DFT results

With DFT-r2SCAN, we obtain for an In atom (neighbours O at 2.06, 2.07, 2.13, 2.16 and 2.24 Å; nearest metal Zn at 2.87 Å; 7.41 Å from the defect) at an O vacancy holding one H (charge 0; as H on metal; the missing O was bonded to 2 In and 2 Zn; nearest metals Zn at 1.7 Å, Zn at 1.7 Å, In at 2.7 Å, Ga at 3.0 Å and In at 3.2 Å) in a-InGaZnO4 (cooling rate 270 K/ps) (remark: a learned potential made the glass; the structure isn't a minimum in HSE06; it may ionize in a larger cell; this form is never the stable one in HSE06) a s-projected atomic spin population (PAW sphere) of 0.004 electrons, a p contribution to the atom's net spin in its projector augmented-wave (PAW) sphere of 0.002 electrons and a d-projected spin population within the atomic PAW sphere of 0.001 electrons.
With LAK on r2SCAN geometries, we obtain for a Ga atom (neighbours O at 1.87, 1.90, 1.93, 1.96 and 1.99 Å; nearest metal Ga at 2.90 Å; 4.67 Å from the defect) at an O vacancy holding one H (charge 0; as H on metal; the missing O was bonded to 3 Ga; nearest metals Ga at 1.7 Å, Ga at 1.9 Å, Ga at 2.5 Å, Ga at 3.3 Å and Ga at 3.3 Å) in a-Ga2O3 (remark: a learned potential made the glass; this form is never the stable one in HSE06) a s-projected atomic spin population (PAW sphere) of 0.005 electrons, a p contribution to the atom's net spin in its projector augmented-wave (PAW) sphere of 0.004 electrons and a d-projected spin population within the atomic PAW sphere of 0.001 electrons.